Computed values

| formula | system | functional | remark | ΔZPE for co-adsorbing both reactant molecules prior to reaction [eV] |
|---|---|---|---|---|
| β-Si₃N₄(0001) passivated by 6.0 NH₂ and 6.0 NH per nm² | etch step (*N)2(*NH)Si(NH2) + HF(g) + HF(g) → (*N)(*NH)SiF(NH2) + *NH + HF(g) (HF breaking the Si-N back bond (to *N), with a second HF as the proton's relay), 1.50 nm^2 surface supercell | r²SCAN+rVV10 | a proton is already shared or passed in the adsorbed state | 0.17 |